DFT results

Crystal, System, Functional, Remark, "q (E_VBM ≤ E_F ≤ E_CBM, Si0.5Ge0.5) [e]"
P on Ge's site near the interface of pseudomorphic Si0.5Ge0.5 on Si(001), at a depth of 3.5 Å in the Si0.5Ge0.5 from interface 1, TASK, one site in one model; shallow levels aren't counted, 1